{"formula": "Ta2Ti3NbW8Cr2", "sg": "Pm", "xc": "HISS+SOC", "computed energy gap [eV]": 0.0}
{"formula": "Pt6Cu5Al", "sg": "Cmmm", "case": "(010) surface, 17.6 Å film", "xc": "DFT-LDA", "mean density of states in a window of roughly ±0.2 eV centred on EF [states/eV per atom]": 0.517}
{"formula": "Ba8Pt3Pd2", "sg": "C2/m", "case": "(110) surface plane, 7.6 Å thick", "xc": "BEEF-vdW", "mean density of states in a window of roughly ±0.2 eV centred on EF [states/eV per atom]": 0.658}
{"formula": "InBiS", "sg": "C2/m", "xc": "optB88-vdW", "remark": "doubtful: it includes the strain energy of another functional's geometry", "formation energy from the elements [eV/atom]": -0.4}
{"formula": "CaNi4O8", "sg": "R-3m", "case": "Sb substitutional on Ni (Sb_Ni) (site 1 of 2), 6.25% Sb-doped", "xc": "DFT (PBEsol)", "mean density of states in a window of roughly ±0.4 eV centred on EF [states/eV per atom]": 0.440, "spin polarization around the Fermi energy [%]": 53.86, "total spin moment ms of the cell [μ_B]": 8.99, "highest spin magnetic moment among all atomic sites [μ_B]": 1.065}
{"formula": "Hf3FeRh2", "sg": "P4/mmm", "case": "(110) surface, 8.8 Å film", "xc": "HSE06 hybrid DFT", "spin polarization around the Fermi energy [%]": 8.46}
{"formula": "CuAsO4", "sg": "I-4", "case": "neutral Cu antisite on the As site (Cu_As), 24 atoms/cell", "xc": "HSE06 hybrid DFT", "mean radial shift ⟨Δr⟩ of the defect's first neighbours (negative if inward) [Å]": 0.146, "maximum change in position of a host atom [Å]": 0.154}
{"formula": "monoclinic barium bismuthate", "sg": "C2/m", "xc": "DFT (PBEsol)", "mean density of states in a window of roughly ±0.4 eV centred on EF [states/eV per atom]": 0.085}